{"compound": "NbBO4", "space_group": "I41/amd, tetragonal", "system": "species: Al", "method": "DFT (r2SCAN)", "energy liberated by reaction with solid Al [eV per Al atom]": 2.72, "first-step aluminum uptake by weight of starting material [%]": 19.8}